First-principles data

crystal  system  method  remark  infrared intensity (per cell, field normal to the surface) [km/mol]
H-passivated Si(100)-2×1 surface made up of H–Si–Si–H dimers  band of the bend of SiH bonded to three Si (4 modes per cell) at the reacting site before the step Si-H* + HfBr4 → Si-HfBr3* + HBr, slab model with a cell area of 1.2 nm²  r2SCAN+rVV10  not checked against measurements; this method's intensities are noisy on Si and Ge, and weak ones by twofold or more  1.1
amorphous SiO2 with 4.1 OH per nm²  band of the umbrella of CH3 bonded to O (2 modes per cell) at the reacting site after the step O-H* + SiPh(OMe)3 → O-SiPh(OMe)2* + MeOH, 1.5 nm² cell  r2SCAN+rVV10  not checked against measurements; one small patch, and a learned potential made the glass; the product may have lower forms  0.5